GGA-PBEsol predicts that cesium hexachloroplumbate(IV) (Cs2PbCl6) (P-3m1) has an effective mass of electrons of 0.60 m_0. GGA-PBEsol gives barium peroxide (BaO2) (Cmcm) (uniaxially strained by -3.6% along [010]) (remark: doubtful) a unit-cell parameter a of 6.116 Å, a b-axis length of 7.442 Å and an average transverse strain of 0.980 %.